First-principles data

formula & symmetry & functional & net spin moment [μB/atom] \\
\hline
O6 Se1 V2 & P4$_2$/mnm, #136 & PBE+U & 0.22 \\